According to DFT-PBEsol, Sn_In in InPt3 (#12) (1 out of 8) has a substitutional energy of 0.08 eV.

According to DFT-r2SCAN, Zr substituting for Sc in Mg2ScTaO6 (R3) (1 in 4) (remark: doubtful) has a substitutional energy of 2.15 eV.

According to vdW-DF3-opt2, Rh_Si in CdI2-type SiS2 (#164) (1 out of 9) has a substitutional energy of 0.29 eV.

According to DFT-PBEsol, Al substituting for Mg (site 1 of 2) in MgCd2ZnO4 (Cm) (1 in 4) (remark: doubtful: it relaxed to a cell whose proportions differ from the given one's by over 8%) has a substitutional energy of -1.18 eV.

At the DFT-PBEsol level, Co_Ge in L12 Fe3Ge (1 out of 8) shows a substitutional energy of 0.79 eV.

According to PET-OMAD-S (machine-learned potential), In_Al in ordered Ga0.75Al0.25P (#20) (1 out of 8) has a substitutional energy of 0.85 eV.

At the r²SCAN+D3(BJ) level, Si substituting for Ga (next to 4 Sb) in Ga5PSb4 (I-4) (1 in 20) (remark: doubtful) shows a substitutional energy of 1.38 eV.

At the AM05 level, Zr_Ti in Cu4TiMg (#216) (1 out of 4) (remark: doubtful: it includes the strain energy of another functional's geometry) shows a substitutional energy of -0.53 eV.

At the DFT-HSE06 level, Nb_V in VTi3C2P2 (#156) (1 out of 4) shows a substitutional energy of -0.12 eV.

According to rVV10, Ag_Ge in orthorhombic CuGeO3 (1 out of 8) (remark: not the ground state) has a substitutional energy of 5.29 eV.

According to MACE-MPA-0 (machine-learned potential), Mg_Hf in rock-salt HfN (#225) (1 out of 27) has a substitutional energy of 0.87 eV.

According to PET-MAD-S 1.6+D3(BJ) (machine-learned potential), Sn_Mo in rocksaline MoMgN2 (1 out of 8) has a substitutional energy of 5.40 eV.

According to DFT-PBEsol, Hf_Zr (7-fold site) in Zr5Te4 (#87) (1 out of 15) has a substitutional energy of 0.40 eV.

At the DFT-HSE06 level, a Zn-on-B substitution in monoclinic AgBO₂ (C2/m, No. 12) (site fraction 1/8) (remark: doubtful: it includes the strain energy of another functional's geometry) shows a substitutional energy of 5.83 eV.

At the DFT-r2SCAN level, Ag substituting for Pt (site 1 of 2) in Ti6Pt7Al16 (Fm-3m) (1 in 7) shows a substitutional energy of 3.35 eV.

According to WC, Hg substituting for Tl in Na2TlInS4 (P2/m) (1 in 4) (remark: doubtful: it includes the strain energy of another functional's geometry) has a substitutional energy of 0.29 eV.

According to DFT-HSE06, Mn_Zn in stannite ZnCu2GeSe4 (#121) (1 out of 4) (remark: doubtful: it includes the strain energy of another functional's geometry) has a substitutional energy of -0.37 eV.

According to DFT-PBEsol, Cr_Zn in V2ZnO6 (#5) (1 out of 4) (remark: doubtful: this method may have relaxed the cell to another structure than the given one) has a substitutional energy of -0.75 eV.

According to DFT (LDA), Sb_Ti in TiCu2Rb2S4 (#132) (1 out of 4) (remark: doubtful: it includes the strain energy of another functional's geometry) has a substitutional energy of 5.83 eV.

At the DFT-PBEsol level, Si substituting for Zn in kesterite Cu2ZnGeS4 (I-4) (1 in 5) shows a substitutional energy of 2.24 eV.

According to PET-MAD-S 1.6 (machine-learned potential), In_Sc in ScTe (#194) (1 out of 16) has a substitutional energy of 2.01 eV.

According to r²SCAN+SOC, Mo_Rh in L12 Rh3Ta (#221) (1 out of 24) has a substitutional energy of 1.24 eV.

According to rev-vdW-DF2, Zr substituting for Ti in TiV5W2 (I4/mmm) (1 in 4) (remark: doubtful: it includes the strain energy of another functional's geometry) has a substitutional energy of 0.71 eV.

At the DFT-r2SCAN level, Ga_Mg in pyrite-type MgO2 (1 out of 16) shows a substitutional energy of 4.23 eV.